| Formula | System | Functional | Remark | Result |
|---|---|---|---|---|
| amorphous InGaZnO4 of low density (4.75 g/cm³) | In atom (bonded to 5 O; to 4 O without the defect; 3.38 Å from the defect) at interstitial H (charge +1; as a hydroxyl; nearest metals Ga at 2.3 Å, Ga at 2.6 Å, In at 2.7 Å, Ga at 2.9 Å and Ga at 3.1 Å) | r²SCAN | not checked against measurements; a learned potential made the glass; includes a lasting rearrangement of the glass; without the cell's charged background, about 0.2 eV higher per unit of positive charge; with the core hole its sign may differ | initial-state In 1s binding-energy shift (relative to its element's mean in the defect-free film) 0.40 eV; initial-state In 1s binding-energy shift (relative to the same atom without the defect) 0.04 eV |
| Co(CO)3(NO) adsorbed on α-cristobalite SiO2(101) with 4.9 single silanols per nm² | coverage 0.61 per nm², intact | ωB97M-V//r²SCAN+rVV10 | the same calculation in r2SCAN+rVV10 missed its lab check | adsorption energy (negative if bound) -0.51 eV |